Computed values

* Pd$_2$Al$_3$ (P$\bar{3}$m1), single Al self-diffusion hop by the vacancy mechanism, Al(1a) → Al(2d) jump, d = 3.05 Å, fractional displacement (0.33, 0.67, -0.35): DFT-PBEsol (remark: not checked against measurements) energy barrier 0.69 eV, energy barrier of the reverse jump 1.00 eV